DFT results

r2SCAN gives Sc39N34 (space group P-3m1, #164) a n(Sc 3d) per atom summed over filled states of 1.5, a centroid of the occupied Sc 3d PDOS (EF = 0) of -3.04 eV, a n(N 2p) per atom summed over filled states of 4.3 and a centroid of the occupied N 2p PDOS (EF = 0) of -3.35 eV. r²SCAN+U predicts that Sr2CuOsO6 (space group I4/m) has a n(Cu 3d) per atom summed over filled states of 9.2, a centroid of the occupied Cu 3d PDOS (EF = 0) of -4.26 eV, a n(Os 5d) per atom summed over filled states of 5.1, a centroid of the occupied Os 5d PDOS (EF = 0) of -5.50 eV, a n(O 2p) per atom summed over filled states of 5.1 and a centroid of the occupied O 2p PDOS (EF = 0) of -3.72 eV.